Calculated properties

ωB97X-D3(BJ) predicts that the gas-phase oxidative addition RhH(PF3)3 + CH4 → RhH2(CH3)(PF3)3 has a net charge on the Rh atom in reactant 1 by Hirshfeld partitioning of -0.06 e, a R_C–H (reacting bond in reactant 2) of 1.10 Å, a MBO of the reacting C–H bond in reactant 2 of 1.00 and a Hirshfeld charge of the carbon atom in the second reactant of -0.17 e.